- Ru2CoRh3 (P3m1): DFT-PBEsol electronic DOS in a window of about ±0.4 eV centered on the Fermi energy 1.178 states/eV per atom, near-E$_{F}$ spin polarization -6.54 %, maximum local spin moment 1.434 μB
- (11$\bar{2}$0) CuAl surface (R$\bar{3}$m, No. 166), 9.7 Å thick layer: DFT-PBE average nearest-neighbor distance 2.565 angstrom, slab thickness between the outermost nuclei 8.371 angstrom, minimum interatomic distance 2.477 angstrom
- ordered Ge$_{0.0625}$Si$_{0.9375}$ (Cm, No. 8), neutral Si monovacancy (VSi) (site 12 of 15), 48-site supercell, μ_Si at the Si-rich limit: MS2 (remark: doubtful: it includes the strain energy of another functional's geometry) energy of formation 3.3 eV
- (100) PbNa$_{6}$O$_{5}$ surface (I4mm, No. 107), 11.7 Å thick layer: DFT-PBE computed bandgap 0.2 eV
- magnesium orthostannate (Pbam, No. 55): SevenNet-0 (machine-learned potential) V/N 12 Å³/atom
- Ta$_{3}$Sb (Pm$\bar{3}$n, No. 223): DFT-PBE electronic DOS in a window of about ±0.4 eV centered on the Fermi energy 0.471 states/eV per atom
- In$_{3}$P$_{2}$As (P3m1, No. 156), Se-for-P substitution (SeP) (site 2 of 2), substituted fraction x = 1/8: DFT-PBEsol lattice parameter a 4.247 angstrom, unit-cell parameter c 10.31 angstrom, ⟨d$_{NN}$⟩ (dopant site, 4-fold coordination) 2.734 angstrom, volumetric strain based on volume per atom 2.294 %
- MgAl2O4 spinel (Fd-3m), neutral Mg vacancy, 28-atom cell: DFT (LDA) net spin magnetisation per cell 2 μB, maximum local spin moment 0.365 μB
- Al$_{3}$SrLiP$_{4}$ (P$\bar{4}$3m, No. 215): PW91 computed bandgap 1.4 eV
- (0001) Al$_{3}$Cu$_{2}$ surface (P$\bar{3}$m1, No. 164), 15.0 Å thick layer: DFT-PBEsol average nearest-neighbor distance 2.470 angstrom, slab thickness between the outermost nuclei 13.54 angstrom, minimum interatomic distance 2.421 angstrom
- Ga$_{5}$Al$_{3}$Te$_{2}$Se$_{2}$S$_{4}$, two-dimensional crystal: DFT-PBEsol (remark: doubtful) valence band maximum below the vacuum level 5.6 eV
- BaSrCuO2Br (R3m), (11-20) surface, 8.2 Å film: DFT-PBE surface energy per unit area 0.5 J m⁻²